Computed values

AuBe5-type ZrNi5 (F-43m), Ag substituting for Ni (16-fold site), 5% Ag | DFT-PBEsol (remark: doubtful) | DOS near EF (about ±0.4 eV): 1.001 states/eV per atom | spin polarization P close to the Fermi level: -5.01 % | net spin magnetization integrated over the cell: 0.553 μ_B